formula	space group	case	method	remark	result	experiment
B3 AlAs	-	Bi incorporated on the As sublattice, sublattice concentration 1/27	HSE06	-	calculated max. energy gap near E$_{F}$ 2.007 eV; calculated E$_{LUMO}$ − E$_{HOMO}$ 2.007 eV	undoped AlAs (F-43m): band gap 2.16 eV (approximate)
Sc$_{2}$Co$_{3}$Si	No. 194	(10$\bar{1}$0) surface plane, 4.3 Å thick	PBEsol+DMFT	-	largest lasting magnetic moment of any d shell in the paramagnetic regime 0.720 μ_B; maximum equal-time d-shell moment 1.488 μ_B; mass enhancement factor 1.791	-
Mg$_{2}$Pb$_{3}$S$_{5}$	No. 12	Bi incorporated on the Pb sublattice (site 1 of 2), sublattice concentration 1/12	TPSSh	-	calculated E$_{LUMO}$ − E$_{HOMO}$ 0.000 eV	-
MgPbSnSe$_{3}$	No. 156	(11$\bar{2}$0) surface plane, 8.3 Å thick	HSE06	-	average nearest-neighbour interatomic distance 2.685 Å; geometric slab thickness excluding atomic radii 6.872 Å; min. internuclear distance 2.581 Å	-
LaAg2Zn	R-3m	(11-20) surface, 4.6 Å film	r2SCAN	-	density of states within about 0.2 eV of the Fermi energy 0.924 states/eV per atom	-
AlP$_{3}$	-	slab cut parallel to the (10$\bar{1}$1) plane, approximately 10 Å thick, with Ga on the outermost Al sites	BEEF-vdW	-	conduction band minimum below the vacuum level 4.86 eV	-
SrVO$_{3}$	No. 11	(010) surface plane, 5.9 Å thick	HSE06	-	ionization potential 4.66 eV	-
In₂SSeTe	-	neutral Se-on-Te antisite in a sheet, supercell of 35 atoms	HSE06	-	calculated E$_{LUMO}$ − E$_{HOMO}$ 0.131 eV	-
quartz-type GeO$_{2}$	-	Cd incorporated on the Ge sublattice, 11.1% Cd substitution	r2SCAN	-	c-axis length 5.633 Å; average bond length at the dopant site (4 nearest neighbors) 2.123 Å; change in average atomic volume 3.917 %	-
Sc$_{3}$PtNi$_{2}$	No. 123	-	PBEsol	-	formation energy from the elements -0.74 eV per atom	-
Sc3AsSe2	C2/m	(010) surface, 5.7 Å film	r2SCAN	-	density of states within about 0.2 eV of the Fermi energy 0.394 states/eV per atom	-
Lu2TlF7	Cmmm	(100) surface, 6.9 Å film	PBEsol	-	ionization potential 7.71 eV	-
Na$_{2}$SnF$_{6}$	No. 162	O incorporated on the F sublattice, sublattice concentration 1/36	r2SCAN+D3(BJ)-ATM	-	substitution energy E$_{sub}$ 3.73 eV	-
ScVCr2O6	R3	Ni substituting for Cr (site 1 of 2), 1 in 8	r2SCAN+rVV10	doubtful: it includes the strain energy of another functional's geometry	substitution energy E$_{sub}$ 2.11 eV	-
MgMnP	No. 129	(100) surface plane, 9.3 Å thick	HSEsol	-	total magnetic moment per atom 1.27 Bohr magnetons per atom	-
Mn$_{2}$Al$_{3}$Si$_{2}$	No. 8	-	PBEsol	-	lowest optical phonon frequency at Γ (imaginary shown as negative) 125.0 1/cm	-
HfZr$_{3}$Se$_{8}$	No. 166	ultrathin sheet, 2L	HSE06+D3	-	ionization potential 6.14 eV	-
Y$_{3}$NpH$_{8}$	No. 221	-	PBEsol	not the ground state	volume 11.5 Å³/atom	-
Ti2WAl	Fm-3m	neutral Al-on-W antisite, 32-atom cell	LDA	-	density of states within about 0.4 eV of the Fermi energy 0.634 states/eV per atom	-
Cs$_{5}$H$_{4}$Br	No. 12	-	HSE06	-	min. internuclear distance 3.153 Å	-
TiNb$_{5}$CoNi$_{5}$	No. 44	-	PET-OMat-S (machine-learned potential)	-	volume 14.3 Å³/atom	-
Mn$_{2}$SnF$_{6}$	No. 162	-	HISS	-	total magnetic moment per atom 1.11 Bohr magnetons per atom	-
Li$_{3}$VS$_{3}$Se	No. 160	-	LDA	-	CBM effective mass 1.86 m_e	-
Ba$_{2}$SrSi$_{3}$O$_{9}$	No. 166	-	PBEsol	-	volume 11.5 Å³/atom	-